DFT results

SrYO4 (space group Cm) by r2SCAN (remark: doubtful: a missing or small moment may come from starting with too little spin, or none) => electronic DOS in a window of about ±0.2 eV centered on the Fermi energy 1.049 states/eV per atom
TlAgSTe (space group #24) by PBEsol (remark: without LO-TO splitting) => highest phonon wavenumber at q = 0 (without LO–TO splitting) 245 cm^-1
AuAgSr2O4 (space group #12) by TM => volume per atom 15.6 Å^3/atom
ZnCdS2 (space group #115), +1.6% uniaxial strain along [001], other dimensions held by DSH => calculated band gap 2.88 eV
Li2KF3 (space group #71), +0.8% biaxial strain in the (010) plane by HISS => volume per atom 11.6 Å^3/atom
ZnHg3MgS5 (space group #160) by MACE-MPA-0 (machine-learned potential) => volume per atom 24.9 Å^3/atom
ScLaLi2Te4 (space group #10) by r2SCAN => volume per atom 29.2 Å^3/atom
CdBr3 (space group C2) by HSE06 => volume per atom 41.3 Å^3/atom
PbNiCoCd (space group #216) by r2SCAN => formation energy per atom 0.31 eV atom⁻¹
TiBaLi2O4 (space group #121) by PBEsol => formation energy per atom -2.71 eV atom⁻¹
PbSiO3 (space group #221), -1.5% biaxial strain in the (001) plane by PBEsol => ⟨ε∞⟩ 6.046, isotropically averaged refractive index n(λ → ∞) 2.459, optical anisotropy Δn (ne − no) -0.017 [lab value: unstrained PbSiO3 (alamosite, P2/c): size of the birefringence 0.021 (single crystal, at 589 nm); unstrained PbSiO3 (amorphous): refractive index 1.915 (at 589 nm)]
Ge11C5 (space group #156) by GFN1-xTB (tight binding) => lowest ω_opt(Γ) (< 0 if imaginary) -557.2 cm^-1
MoSi2-type AlAu2 by PBEsol => electronic DOS in a window of about ±0.2 eV centered on the Fermi energy 0.238 states/eV per atom, mean magnitude of the group velocity on the Fermi surface 11.53 10⁵ m/s
D022 Pt3V, +1.5% uniaxial strain along [110], other dimensions held by MEAM (force field) => energy relative to the unstrained structure 4.564 meV per atom, stress along the uniaxial loading direction (positive for tension) 6.948 GPa
L12 Pt3Hf by PBEsol => electron-phonon coupling strength λ 0.031, average distance an electron travels between collisions at room temperature 124.9 nm
AuAg2Ti (space group #69) by HSE06 (remark: doubtful) => volume per atom 17.7 Å^3/atom
Zr2Se (space group #164), on the lattice of Zr2S by SCAN => calculated band gap 0.00 eV
AlB2P2Sb (space group P3m1) by PBEsol => formation energy per atom 0.01 eV atom⁻¹
B3As2Bi (space group P3m1), on the lattice of B3As2Sb by HSE06 => calculated band gap 0.75 eV
ZrTiW (space group Imma) by PET-OMat-S (machine-learned potential) => formation energy per atom -0.01 eV atom⁻¹
IrLaSi (space group #129) by BEEF-vdW => formation energy per atom -0.92 eV atom⁻¹
TiNbNi2Zn2 (space group P-3m1), +2% uniaxial strain along [1-100], other dimensions held by PBEsol => electronic DOS in a window of about ±0.2 eV centered on the Fermi energy 0.446 states/eV per atom, energy relative to the unstrained structure 4.711 meV per atom, stress along the uniaxial loading direction (positive for tension) 5.641 GPa
In2C3N6 (space group #12) by PBEsol (remark: doubtful) => hole conductivity effective mass (directional harmonic mean) 2.626 m0
PdPtAg10 (space group C2/m) by PBEsol => formation energy per atom -0.02 eV atom⁻¹